First-principles data

α-cristobalite SiO₂(101) surface with 4.9 single silanol groups per nm², C atom (in C12H21O5Ti; bonded to 3 C and Ti; C-C 1.46 to 1.53 Å, C-Ti 2.18 Å) of the adsorbed product of the step O-Ti(C5Me5)(OMe)2* + O3 → O-Ti(OMe)2(C5Me5O3)* (earlier: Ti(C5Me5)(OMe)3 binds at O-H and loses OMe as MeOH), adsorbed at an areal density of 0.61/nm² by r2SCAN ΔSCF on r2SCAN+rVV10 geometries (remark: not checked against measurements; the product may have lower forms) => core-level C 1s binding-energy shift (relative to C bonded to 3 C and Ti in gaseous Ti(C5Me5)(OMe)3) -0.06 eV, initial-state part of the C 1s shift (relative to C bonded to 3 C and Ti in gaseous Ti(C5Me5)(OMe)3) 0.60 eV, final-state (screening) part of the C 1s shift (relative to C bonded to 3 C and Ti in gaseous Ti(C5Me5)(OMe)3) -0.66 eV